[LDA] MgS [P6_3mc], (10-10) slab, 6.9 Å film: ionization energy = 6.4 eV
[PBEsol] Ba2HfO4 [I4/mmm], (001) slab, 13.5 Å film: ionization energy = 3.7 eV
[PBE0@PBE] MgGeN2 [P3m1], (11-20) slab, 16.0 Å film: ionization energy = 5.9 eV
[HSEsol] AlGaMgO4 [R3m], (11-20) surface, 7.9 Å film: ionization energy = 7.0 eV